Relaxed structures from a DFT study of an O vacancy near the interface of Al2O3 on Si(001)

They can include metastable forms and reference structures, such as a clean host or a free molecule. Learned potentials proposed many of the starting structures, and made any amorphous part.

A reaction's end (Al54H5O92Si104, charge +1), relaxed in r2SCAN:
255
Lattice="10.8885 0 0 0 10.8885 0 0.0498 0.3116 31.9149" pbc="T T T"
O 1.421 4.246 0.013
Si 8.355 2.548 0.504
Si 0.246 5.327 0.523
Si 4.998 5.998 0.474
Si 2.852 8.318 0.5
Si 5.942 10.468 0.475
Si 7.674 8.803 0.622
Si 10.678 0.419 0.738
Si 2.533 3.201 0.705
Si 6.819 1.368 1.82
Si 9.504 4.198 1.797
Si 1.347 7.008 1.812
Si 6.707 7.018 1.794
Si 4.152 9.709 1.857
Si 9.423 9.71 1.899
Si 1.374 1.597 1.983
Si 4.054 4.403 1.96
Si 5.469 2.886 3.12
Si 8.128 5.62 3.101
Si 2.779 0.18 3.213
Si 10.861 8.337 3.175
Si 8.137 0.169 3.344
Si 10.822 2.915 3.299
Si 2.663 5.697 3.309
Si 5.41 8.321 3.285
Si 6.81 4.249 4.519
Si 9.487 6.966 4.532
Si 1.363 9.702 4.541
Si 4.112 1.567 4.564
Si 1.318 4.288 4.626
Si 9.506 1.542 4.662
Si 4.053 7.003 4.659
Si 6.776 9.668 4.653
Si 0.017 0.163 5.943
Si 2.716 2.901 5.934
Si 5.447 5.597 5.924
Si 5.432 0.192 5.971
Si 8.14 2.925 5.966
Si 10.846 5.643 5.961
Si 8.163 8.309 5.963
Si 2.695 8.369 5.974
Si 1.368 1.527 7.314
Si 6.801 1.546 7.337
Si 4.085 4.253 7.294
Si 9.511 4.269 7.332
Si 6.799 6.948 7.32
Si 1.344 6.993 7.327
Si 4.064 9.714 7.333
Si 9.541 9.691 7.3
Si 2.709 0.17 8.698
Si 8.19 0.169 8.67
Si 5.431 2.911 8.678
Si 10.881 2.886 8.674
Si 2.732 5.614 8.661
Si 8.163 5.616 8.703
Si 5.44 8.332 8.672
Si 10.887 8.355 8.687
Si 4.083 1.534 10.025
Si 1.367 4.25 10.019
Si 9.528 7.004 10.04
Si 6.83 9.687 10.027
Si 9.535 1.521 10.073
Si 6.808 4.247 10.055
Si 4.096 6.958 10.051
Si 1.35 9.696 10.076
Si 5.487 0.198 11.355
Si 2.711 2.868 11.378
Si 8.143 2.874 11.427
Si 5.5 5.629 11.431
Si 10.898 5.635 11.36
Si 2.722 8.311 11.405
Si 8.177 8.34 11.431
Si 10.883 0.157 11.467
Si 4.133 4.191 12.688
Si 9.51 4.304 12.701
Si 4.151 9.699 12.662
Si 1.377 1.532 12.803
Si 6.803 1.496 12.83
Si 1.351 6.947 12.777
Si 6.875 6.978 12.848
Si 9.495 9.692 12.85
Si 2.796 5.534 14.004
Si 10.82 2.956 14.051
Si 5.501 8.434 14.096
Si 2.829 11 14.06
Si 5.424 2.874 14.163
Si 8.246 5.583 14.228
Si 10.854 8.286 14.172
Si 8.127 0.159 14.272
Si 4.128 6.981 15.259
Si 1.425 4.197 15.363
Si 1.418 9.679 15.379
Si 9.483 1.667 15.516
Si 6.803 4.203 15.54
Si 4.088 1.473 15.559
Si 9.583 6.941 15.694
Si 6.754 9.682 15.714
Si 0.441 0.613 16.422
Si 2.147 2.285 16.566
Si 2.659 8.141 16.628
Si 5.665 5.915 16.651
Si 0.51 5.803 16.771
Si 7.945 2.735 17.038
Si 7.961 8.1 17.036
Si 5.592 0.428 17.092
O 1.56 7.02 17.183
O 6.834 6.907 17.304
O 6.968 1.381 17.511
H 4.861 5.385 17.77
O 3.601 8.715 17.799
H 0.135 0.34 17.856
O 2.196 2.351 18.234
O 0.445 5.027 18.218
O 8.51 8.753 18.408
O 8.283 3.347 18.473
O 5.211 0.36 18.736
Al 1.641 0.847 19.289
Al 1.096 3.615 19.254
O 1.519 10.024 19.283
Al 7.047 0.885 19.401
Al 3.758 8.265 19.456
O 8.809 0.61 19.609
O 2.543 4.663 19.581
O 5.46 7.616 19.605
O 0.381 2.042 19.728
Al 1.196 6.043 19.739
O 5.48 4.681 19.828
O 7.956 5.617 19.86
Al 8.672 9.642 19.939
Al 6.294 6.159 20.021
O 2.278 7.468 20.007
Al 7.635 3.778 20.139
O 10.719 7.203 20.09
O 6.605 2.28 20.329
O 6.929 10.175 20.339
Al 0.885 8.772 20.351
Al 4.476 11.081 20.422
O 2.933 1.039 20.505
Al 9.854 1.593 20.649
Al 3.95 4.417 20.559
O 0.337 4.672 20.593
Al 9.145 6.645 20.695
O 4.311 9.387 20.718
O 10.2 9.629 20.821
Al 6.056 8.709 20.977
O 8.106 8.115 21.092
O 9.092 3.137 21.162
O 4.178 3.035 21.63
O 6.144 6.607 21.787
O 5.24 0.722 21.95
O 3.442 5.49 21.993
O 10.608 0.921 22.097
Al 2.89 1.874 22.066
Al 5.886 2.485 22.069
O 6.958 4.045 22.071
Al 10.44 4.455 22.132
O 1.418 9.19 22.112
O 9.105 5.706 22.233
O 1.583 3.074 22.385
Al 10.698 10.016 22.532
Al 4.687 6.455 22.748
O 6.259 9.123 22.752
O 7.401 1.652 22.918
Al 8.236 8.438 22.894
Al 6.699 10.918 22.936
Al 8.357 3.107 22.973
Al 2.205 4.629 22.953
O 0.748 5.586 23.059
Al 7.256 5.568 23.099
O 10.026 8.288 23.184
O 2.233 0.859 23.336
O 4.022 7.955 23.281
O 8.377 10.196 23.336
O 10.107 3.192 23.436
Al 2.454 8.741 23.415
Al 0.495 1.864 23.469
Al 0.045 6.971 23.946
O 5.319 2.705 23.977
O 5.516 5.564 23.995
O 7.694 7.14 23.972
O 7.987 4.339 24.321
Al 5.024 9.145 24.297
O 10.861 10.72 24.289
O 3.023 4.115 24.411
O 5.735 10.802 24.515
O 1.494 7.808 24.581
Al 4.78 4.187 24.694
O 3.19 9.69 24.804
Al 9.235 10.413 24.881
Al 2.108 0.426 25.087
Al 5.078 1.4 25.095
O 1.052 2.061 25.269
O 10.292 6.147 25.375
Al 8.914 5.039 25.604
O 3.45 1.553 25.711
Al 7.464 7.657 25.656
O 5.78 8.283 25.673
Al 2.345 3.143 25.834
O 8.666 8.982 25.782
O 8.631 0.536 26.243
Al 2.1 8.465 26.161
O 4.506 4.294 26.481
O 1.891 4.894 26.523
O 7.774 6.083 26.47
O 1.474 10.239 26.513
O 5.909 1.976 26.567
O 9.927 4.202 26.827
O 3.529 7.409 26.755
Al 0.344 5.715 26.894
Al 3.424 5.674 27.046
Al 7.401 1.348 27.172
O 0.887 7.526 27.194
Al 5.229 8.082 27.429
Al 8.273 9.74 27.405
O 2.713 2.846 27.747
Al 4.737 2.822 27.663
O 7.293 8.281 27.744
Al 0.466 10.843 27.823
Al 9.741 2.96 28.018
O 9.999 9.711 28.077
O 8.027 2.633 28.16
Al 7.641 6.572 28.19
O 7.084 10.88 28.235
O 5.697 6.507 28.26
O 10.683 1.497 28.399
Al 10.667 8.104 28.404
O 4.699 9.388 28.397
O 9.486 6.873 28.546
O 4.432 1.315 28.744
O 0.573 5.212 28.675
O 3.34 5.244 28.832
O 5.628 3.747 28.936
Al 1.943 4.144 28.891
Al 2.709 1.474 28.961
Al 5.475 10.735 29.098
O 1.835 10.809 29.071
O 8.013 5.207 29.314
Al 5.02 5.368 29.402
Al 7.309 3.615 29.491
Al 9.868 5.388 29.611
O 9.975 3.513 29.712
O 1.687 2.636 29.931
O 0.561 8.456 29.989
Al 10.889 2.047 30.24
H 0.341 7.693 30.589
Al 1.554 9.847 30.599
O 5.642 10.932 30.819
O 5.489 5.573 31.026
O 0.47 0.338 31.131
O 7.542 3.093 31.095
O 10.463 6.187 31.08
H 8.156 8.75 31.148
H 3.419 2.872 31.567
O 9.79 1.932 31.848
O 3.965 7.456 31.883

A reaction's end (Al54H5O92Si104, charge +1), relaxed in r2SCAN:
255
Lattice="10.8885 0 0 0 10.8885 0 0.0498 0.3116 31.9149" pbc="T T T"
O 1.381 4.233 0.05
Si 8.365 2.562 0.481
Si 0.188 5.309 0.522
Si 4.996 6.025 0.478
Si 2.822 8.337 0.504
Si 10.699 0.447 0.714
Si 2.503 3.204 0.72
Si 7.703 8.767 0.669
Si 5.95 10.396 0.665
Si 6.817 1.406 1.813
Si 9.491 4.181 1.843
Si 1.324 6.997 1.787
Si 6.702 6.997 1.833
Si 4.107 9.662 1.946
Si 9.453 9.728 1.892
Si 1.363 1.6 2.013
Si 4.031 4.421 1.951
Si 5.44 2.901 3.121
Si 8.121 5.603 3.135
Si 10.863 8.331 3.172
Si 2.759 0.189 3.255
Si 8.125 0.155 3.333
Si 10.802 2.897 3.334
Si 2.632 5.698 3.306
Si 5.406 8.287 3.337
Si 6.791 4.24 4.539
Si 9.484 6.969 4.541
Si 4.104 1.574 4.582
Si 1.305 4.285 4.638
Si 1.346 9.69 4.561
Si 9.481 1.526 4.68
Si 4.025 6.976 4.683
Si 6.772 9.664 4.669
Si 2.703 2.904 5.949
Si 5.426 5.582 5.945
Si 10.883 0.148 5.959
Si 5.426 0.192 5.982
Si 8.122 2.915 5.982
Si 10.838 5.643 5.972
Si 8.161 8.306 5.976
Si 2.681 8.361 5.992
Si 1.352 1.521 7.319
Si 4.07 4.244 7.319
Si 9.5 4.265 7.338
Si 6.788 6.942 7.326
Si 1.332 6.987 7.344
Si 4.055 9.711 7.34
Si 9.531 9.681 7.323
Si 6.79 1.54 7.356
Si 2.697 0.165 8.704
Si 8.18 0.163 8.686
Si 5.419 2.904 8.696
Si 10.87 2.882 8.681
Si 2.721 5.611 8.678
Si 8.153 5.611 8.709
Si 5.432 8.328 8.68
Si 10.878 8.348 8.705
Si 4.07 1.526 10.035
Si 1.355 4.245 10.03
Si 6.819 9.682 10.039
Si 9.527 1.518 10.083
Si 6.8 4.244 10.064
Si 4.089 6.956 10.061
Si 9.517 6.996 10.051
Si 1.343 9.692 10.086
Si 5.476 0.193 11.364
Si 2.701 2.864 11.386
Si 8.135 2.871 11.436
Si 5.493 5.627 11.439
Si 10.888 5.63 11.37
Si 2.716 8.309 11.415
Si 8.169 8.335 11.44
Si 10.877 0.154 11.475
Si 4.126 4.187 12.692
Si 9.502 4.3 12.71
Si 4.144 9.696 12.673
Si 1.371 1.527 12.811
Si 6.795 1.493 12.836
Si 1.345 6.945 12.783
Si 6.868 6.975 12.857
Si 9.488 9.688 12.855
Si 2.792 5.531 14.007
Si 10.815 2.953 14.055
Si 5.496 8.433 14.103
Si 2.822 10.998 14.069
Si 5.416 2.872 14.168
Si 8.24 5.581 14.235
Si 10.849 8.284 14.177
Si 8.121 0.156 14.276
Si 4.123 6.98 15.261
Si 1.421 4.194 15.363
Si 1.41 9.678 15.387
Si 9.479 1.665 15.517
Si 6.795 4.202 15.543
Si 4.084 1.472 15.566
Si 9.58 6.939 15.697
Si 6.75 9.681 15.72
Si 0.433 0.612 16.43
Si 2.141 2.284 16.569
Si 2.656 8.141 16.63
Si 5.662 5.916 16.653
Si 0.509 5.801 16.77
Si 7.943 2.736 17.036
Si 7.962 8.101 17.04
Si 5.592 0.429 17.097
O 1.559 7.018 17.186
O 6.835 6.906 17.303
O 6.971 1.38 17.51
H 4.855 5.389 17.771
O 3.605 8.716 17.794
H 0.125 0.345 17.865
O 2.187 2.353 18.235
O 0.449 5.022 18.213
O 8.52 8.756 18.406
O 8.285 3.353 18.466
O 5.212 0.363 18.736
Al 1.656 0.849 19.298
Al 1.096 3.615 19.263
O 1.537 10.027 19.278
Al 7.057 0.889 19.4
Al 3.769 8.273 19.454
O 8.82 0.617 19.611
O 2.545 4.663 19.583
O 5.472 7.629 19.59
Al 1.202 6.05 19.73
O 0.398 2.037 19.76
O 5.484 4.691 19.818
O 7.963 5.626 19.847
Al 8.685 9.649 19.939
Al 6.301 6.169 20.004
O 2.289 7.47 20
Al 7.641 3.783 20.135
O 10.727 7.214 20.078
O 6.61 2.284 20.324
Al 0.898 8.778 20.349
O 6.936 10.179 20.326
Al 4.494 11.082 20.428
O 2.953 1.045 20.504
Al 3.958 4.423 20.556
O 0.331 4.684 20.581
Al 9.86 1.588 20.668
Al 9.151 6.657 20.682
O 4.323 9.389 20.72
O 10.22 9.652 20.819
Al 6.071 8.711 20.976
O 8.123 8.131 21.085
O 9.095 3.137 21.154
O 4.196 3.043 21.625
O 6.156 6.627 21.768
O 5.255 0.727 21.957
O 3.458 5.497 21.99
O 10.591 0.932 22.143
Al 2.909 1.887 22.061
Al 5.898 2.49 22.067
O 6.966 4.054 22.059
Al 10.448 4.49 22.124
O 1.434 9.186 22.106
O 9.105 5.718 22.218
O 1.612 3.107 22.372
Al 10.721 10.014 22.541
Al 4.705 6.465 22.734
O 6.283 9.138 22.749
O 7.412 1.667 22.92
Al 8.249 8.45 22.891
Al 8.373 3.12 22.961
Al 2.22 4.657 22.961
O 0.762 5.612 23.038
Al 6.723 10.928 22.952
Al 7.268 5.575 23.088
O 10.038 8.284 23.171
O 2.207 0.891 23.315
O 4.035 7.958 23.267
O 8.414 10.209 23.335
Al 0.528 1.929 23.441
O 10.126 3.234 23.418
Al 2.462 8.729 23.414
Al 0.053 6.977 23.95
O 5.308 2.708 23.981
O 5.53 5.566 23.975
O 7.702 7.144 23.955
O 7.992 4.34 24.311
Al 5.018 9.161 24.282
O 0.046 10.64 24.321
O 3.017 4.15 24.441
O 5.747 10.809 24.518
O 1.509 7.796 24.583
Al 4.791 4.201 24.69
O 3.192 9.715 24.755
Al 9.283 10.39 24.885
Al 2.037 0.383 25.059
Al 5.039 1.39 25.081
O 1.022 2.072 25.252
O 10.306 6.123 25.359
Al 8.921 5.033 25.598
Al 7.468 7.659 25.639
O 5.78 8.284 25.648
O 3.406 1.524 25.668
Al 2.349 3.102 25.825
O 8.678 8.967 25.759
O 8.628 0.524 26.213
Al 2.062 8.435 26.192
O 4.564 4.33 26.473
O 7.784 6.09 26.456
O 5.873 1.939 26.573
O 1.893 4.837 26.625
O 1.502 10.201 26.551
O 3.533 7.408 26.737
O 9.93 4.19 26.817
Al 0.325 5.727 26.913
Al 3.452 5.678 27.039
Al 7.403 1.341 27.125
O 0.865 7.49 27.185
Al 5.24 8.072 27.396
Al 8.32 9.723 27.39
O 2.832 2.84 27.73
Al 4.779 2.872 27.669
O 7.284 8.298 27.718
Al 0.528 10.772 27.915
Al 9.752 2.92 27.982
O 8.024 2.627 28.106
O 9.999 9.69 28.053
Al 7.669 6.593 28.177
O 7.107 10.893 28.238
O 5.711 6.527 28.256
O 10.708 1.468 28.39
O 4.699 9.38 28.373
Al 10.734 8.091 28.513
O 9.484 6.89 28.551
O 0.546 5.229 28.693
Al 1.95 4.196 28.775
O 3.373 5.263 28.819
O 4.519 1.362 28.852
O 5.662 3.771 28.94
Al 2.774 1.553 29.001
Al 5.483 10.752 28.964
O 1.944 10.915 29.095
O 7.999 5.214 29.29
Al 5.047 5.388 29.4
Al 7.355 3.613 29.462
Al 9.846 5.389 29.606
O 9.934 3.485 29.672
O 1.695 2.728 29.873
O 0.739 8.591 29.86
Al 10.922 2.072 30.2
Al 1.578 9.867 30.562
O 5.478 10.506 30.838
H 5.037 9.634 30.864
O 5.486 5.606 31.032
O 0.52 0.41 31.123
O 7.531 3.064 31.074
O 10.268 6.038 31.155
H 8.082 8.769 31.158
H 3.373 2.838 31.588
O 9.795 1.956 31.85
O 4.031 7.55 31.88

A reaction's end (Al54H5O92Si104, charge +1), relaxed in r2SCAN:
255
Lattice="10.8885 0 0 0 10.8885 0 0.0498 0.3116 31.9149" pbc="T T T"
O 1.408 4.221 0.05
O 3.977 7.087 0.103
Si 8.36 2.556 0.512
Si 0.189 5.261 0.519
Si 5.083 5.911 0.519
Si 5.981 10.439 0.468
Si 7.703 8.764 0.618
Si 10.688 0.444 0.714
Si 2.528 3.177 0.707
Si 2.993 8.155 0.832
Si 6.839 1.344 1.823
Si 1.276 6.93 1.839
Si 6.764 6.982 1.823
Si 9.516 4.151 1.869
Si 9.451 9.702 1.875
Si 1.387 1.574 1.998
Si 4.073 4.343 1.973
Si 4.249 9.729 1.951
Si 5.487 2.844 3.142
Si 2.788 0.165 3.248
Si 8.158 5.589 3.15
Si 10.862 8.332 3.193
Si 8.165 0.144 3.341
Si 10.841 2.869 3.342
Si 2.681 5.658 3.316
Si 5.473 8.277 3.335
Si 6.819 4.22 4.543
Si 4.13 1.544 4.595
Si 1.338 4.258 4.649
Si 9.507 6.951 4.563
Si 1.377 9.674 4.564
Si 9.52 1.502 4.69
Si 4.067 6.97 4.673
Si 6.823 9.65 4.682
Si 5.457 5.567 5.945
Si 0.031 0.132 5.97
Si 5.454 0.164 5.99
Si 2.736 2.88 5.961
Si 8.154 2.896 5.985
Si 10.87 5.623 5.98
Si 2.712 8.341 5.989
Si 8.19 8.287 5.998
Si 1.38 1.504 7.332
Si 4.098 4.231 7.321
Si 9.525 4.247 7.344
Si 6.81 6.924 7.337
Si 1.362 6.97 7.347
Si 4.08 9.689 7.346
Si 9.562 9.667 7.334
Si 6.816 1.523 7.357
Si 2.724 0.146 8.711
Si 8.204 0.148 8.691
Si 5.445 2.889 8.698
Si 10.892 2.865 8.688
Si 2.746 5.594 8.682
Si 8.176 5.593 8.716
Si 0.018 8.33 8.711
Si 5.452 8.309 8.688
Si 4.093 1.514 10.039
Si 1.375 4.232 10.033
Si 6.839 9.668 10.041
Si 9.545 1.505 10.088
Si 6.82 4.229 10.07
Si 4.107 6.94 10.069
Si 9.538 6.982 10.055
Si 1.365 9.678 10.093
Si 5.496 0.179 11.367
Si 2.719 2.85 11.388
Si 8.153 2.856 11.442
Si 0.018 5.615 11.373
Si 5.511 5.612 11.444
Si 2.734 8.294 11.421
Si 8.186 8.322 11.442
Si 10.893 0.14 11.479
Si 4.139 4.175 12.696
Si 9.517 4.289 12.713
Si 4.159 9.685 12.674
Si 1.383 1.518 12.812
Si 6.809 1.48 12.841
Si 1.358 6.932 12.787
Si 6.882 6.964 12.858
Si 9.5 9.678 12.857
Si 2.802 5.519 14.011
Si 10.825 2.941 14.06
Si 5.508 8.422 14.105
Si 2.834 10.988 14.066
Si 5.429 2.86 14.169
Si 8.252 5.57 14.235
Si 10.857 8.273 14.177
Si 8.132 0.144 14.281
Si 4.131 6.971 15.262
Si 1.427 4.188 15.37
Si 1.417 9.672 15.38
Si 9.484 1.656 15.524
Si 6.805 4.193 15.542
Si 4.088 1.464 15.562
Si 9.582 6.934 15.697
Si 6.752 9.675 15.723
Si 0.442 0.603 16.427
Si 2.148 2.278 16.572
Si 2.659 8.136 16.625
Si 5.666 5.902 16.651
Si 0.509 5.799 16.77
Si 7.943 2.729 17.041
Si 7.959 8.092 17.038
Si 5.586 0.425 17.099
O 1.561 7.015 17.177
O 6.836 6.895 17.302
O 6.962 1.379 17.511
H 4.861 5.367 17.767
O 3.6 8.717 17.791
H 0.129 0.321 17.856
O 2.204 2.35 18.236
O 0.436 5.026 18.214
O 8.51 8.75 18.403
O 8.28 3.351 18.47
O 5.198 0.366 18.738
Al 1.632 0.849 19.288
Al 1.09 3.621 19.251
O 1.522 10.025 19.274
Al 7.037 0.888 19.406
Al 3.754 8.271 19.451
O 8.799 0.615 19.601
O 2.537 4.671 19.572
O 5.457 7.627 19.588
O 0.367 2.049 19.702
Al 1.192 6.047 19.742
O 5.468 4.694 19.82
O 7.951 5.625 19.852
Al 8.666 9.644 19.934
Al 6.289 6.169 20.011
O 2.275 7.473 20.002
Al 7.631 3.787 20.139
O 10.717 7.206 20.086
O 6.597 2.291 20.321
Al 0.882 8.778 20.347
O 6.923 10.175 20.33
Al 4.459 11.087 20.424
O 2.916 1.044 20.509
Al 9.845 1.605 20.634
Al 3.941 4.427 20.555
O 0.331 4.675 20.589
Al 9.143 6.647 20.693
O 4.303 9.392 20.713
O 10.197 9.635 20.805
Al 6.048 8.71 20.974
O 8.105 8.12 21.086
O 9.086 3.144 21.157
O 4.164 3.04 21.618
O 6.135 6.628 21.771
O 5.238 0.731 21.939
O 3.437 5.497 21.989
O 10.615 0.933 22.064
Al 2.862 1.896 22.06
Al 5.874 2.499 22.062
O 6.95 4.06 22.057
Al 10.445 4.454 22.136
O 1.41 9.204 22.106
O 9.103 5.708 22.227
O 1.568 3.098 22.392
Al 10.684 10.032 22.517
Al 4.68 6.47 22.736
O 6.249 9.136 22.744
O 7.389 1.669 22.912
Al 8.232 8.451 22.886
Al 6.695 10.93 22.919
Al 8.349 3.12 22.967
Al 2.199 4.648 22.959
O 0.743 5.605 23.053
Al 7.251 5.582 23.09
O 10.022 8.306 23.176
O 2.211 0.878 23.326
O 4.013 7.964 23.267
O 8.374 10.214 23.299
O 10.097 3.188 23.437
Al 2.452 8.759 23.407
Al 0.47 1.841 23.484
Al 0.04 6.99 23.939
O 5.306 2.732 23.962
O 5.515 5.581 23.978
O 7.688 7.154 23.96
O 7.977 4.353 24.31
Al 5.012 9.168 24.281
O 10.822 10.777 24.26
O 3.012 4.155 24.431
O 5.749 10.821 24.506
O 1.489 7.83 24.574
Al 4.78 4.213 24.691
O 3.209 9.731 24.755
Al 9.205 10.449 24.859
Al 2.141 0.434 25.074
Al 5.088 1.419 25.076
O 1.055 2.063 25.281
O 10.287 6.158 25.359
Al 8.904 5.061 25.59
Al 7.447 7.681 25.644
O 3.46 1.567 25.686
O 5.761 8.299 25.656
Al 2.346 3.149 25.829
O 8.636 9.018 25.751
O 8.634 0.574 26.225
Al 2.051 8.454 26.179
O 4.535 4.341 26.473
O 7.768 6.109 26.455
O 1.465 10.234 26.464
O 5.91 1.997 26.551
O 1.88 4.896 26.593
O 3.512 7.438 26.744
O 9.908 4.223 26.814
Al 0.315 5.759 26.906
Al 3.441 5.707 27.043
Al 7.394 1.353 27.161
O 0.848 7.533 27.192
Al 5.224 8.113 27.417
Al 8.288 9.74 27.4
O 2.768 2.881 27.709
Al 4.762 2.861 27.651
O 7.273 8.302 27.715
Al 0.438 10.863 27.752
Al 9.708 2.972 27.987
O 9.996 9.714 28.054
O 7.998 2.64 28.154
Al 7.646 6.602 28.177
O 7.086 10.888 28.228
O 5.685 6.539 28.253
O 10.661 1.516 28.361
O 4.691 9.414 28.394
Al 10.719 8.111 28.525
O 9.464 6.916 28.568
O 0.531 5.251 28.685
O 4.459 1.352 28.755
Al 1.929 4.21 28.788
O 3.348 5.28 28.824
Al 2.735 1.558 28.932
O 5.629 3.769 28.94
O 1.846 10.933 28.973
Al 5.478 10.755 29.09
O 7.983 5.221 29.283
Al 5.027 5.391 29.392
Al 7.312 3.628 29.494
Al 9.827 5.41 29.607
O 9.929 3.517 29.679
O 1.678 2.715 29.866
O 0.702 8.513 29.938
Al 10.894 2.1 30.185
Al 1.418 9.944 30.379
O 5.636 10.905 30.827
O 5.511 5.572 31.021
O 0.5 0.415 31.103
O 7.537 3.132 31.117
H 8.171 8.702 31.147
O 10.27 6.019 31.168
H 2.596 9.489 31.528
H 3.388 2.832 31.559
O 9.795 1.957 31.847
